DFT results

gas-phase ligand exchange ScCp2Cl + Zn(C2H5)2 → Sc(C2H5)Cp2 + Zn(C2H5)Cl | ωB97X-D3(BJ) | Sc-Cl distance (reacting bond in the first reactant): 2.37 Å | Sc-Cl Mayer bond order (reacting bond in the first reactant): 1.00 | Hirshfeld charge on the Sc in the first reactant: 0.44 e | Zn-C distance (reacting bond in the second reactant): 1.96 Å | Zn-C Mayer bond order (reacting bond in the second reactant): 0.97 | Hirshfeld charge on the Zn in the second reactant: 0.48 e